Computed values

Q: What does HSE06 give for tetragonal GaZr8Ge7O32 (I-4) (remark: the magnetic order is undecided)?
A: The maximum on-site magnetic moment is 0.12 μ_B and the volume magnetization μ0M is 0.02 T.

Task: estimate the r2SCAN result for rhombohedral Ti2VMo2 (R-3m) (remark: the magnetic order is undecided).
Answer: maximum on-site magnetic moment 0.30 μ_B, volume magnetization μ0M 0.09 T and absolute spin polarisation at the Fermi level 0.00 %